First-principles data

When the (100) face of YRh₂Ge₂ in I4/mmm (4.1 Å thin film) is calculated with PET-OMat-S (machine-learned potential), the E_surf is 1.4 J/m^2.
We ran DFT (PBE) on the (110) surface of Cu in Fm-3m (6.3 Å film) and found that its E_surf is 1.9 J/m^2. As measured, Cu (Fm-3m) has a mean surface energy of 1.725 J/m² (crystal-vapour).
When the (110) surface of Sc3InAlN5 in I4mm (4.4 Å film) is calculated with RPBE (remark: doubtful: it includes the strain energy of another functional's geometry), the E_surf is 0.7 J/m^2.
When the (100) surface of InAl2P3 in I-4m2 (7.9 Å film) is calculated with optB88-vdW (remark: doubtful: it includes the strain energy of another functional's geometry), the E_surf is 1.0 J/m^2.
When the (001) face of YTaO₄ in P2₁ (15.9 Å thin film) is calculated with DFT (PBEsol), the E_surf is 1.8 J/m^2.
When the (111) face of K₂S in Fm3̄m (4.3 Å thin film) is calculated with CHGNet 0.3.0 (machine-learned potential), the E_surf is 0.1 J/m^2.
We ran DFT (r2SCAN) on the (0001) face of WMo₃ in R3̄m (3.7 Å thin film) (remark: doubtful: it includes the strain energy of another functional's geometry) and found that its E_surf is 3.3 J/m^2.
We ran MACE-MPA-0 (machine-learned potential) on the (010) face of TiNbO₄ in Cmmm (10.1 Å thin film) and found that its E_surf is 0.5 J/m^2.
We ran PET-OMat-S (machine-learned potential) on the (001) face of Ta₂VC₃ in Immm (18.5 Å thin film) and found that its E_surf is 2.9 J/m^2.
We ran DFT (LDA) on the (110) face of RhNiAl₂ in P4/mmm (6.3 Å thin film) (remark: doubtful: it includes the strain energy of another functional's geometry) and found that its E_surf is 2.0 J/m^2.
We ran DFT (PBEsol) on the (11-20) surface of InGaNSb in R3m (5.8 Å film) and found that its E_surf is 0.5 J/m^2.
We ran PET-MAD-S 1.6 (machine-learned potential) on the (11-20) surface of HgZnSeTe in P3m1 (6.5 Å film) and found that its E_surf is 0.3 J/m^2.
We ran PBE+D3(BJ) on the (100) face of BaLa₂Cl₈ in C2/m (12.6 Å thin film) (remark: doubtful: it includes the strain energy of another functional's geometry) and found that its E_surf is 0.4 J/m^2.
We ran vdW-DF-cx on the (11-20) surface of Al3PAs2 in P3m1 (5.9 Å film) (remark: doubtful: it includes the strain energy of another functional's geometry) and found that its E_surf is 1.1 J/m^2.
We ran DFT (PBEsol) on the (100) face of Ga₂Te₅ in I4/m (3.9 Å thin film) and found that its E_surf is 0.4 J/m^2.
When the (110) face of L10 IrV in P4/mmm (5.8 Å thin film) is calculated with DFT (PBE) (remark: doubtful: it includes the strain energy of another functional's geometry), the E_surf is 3.0 J/m^2.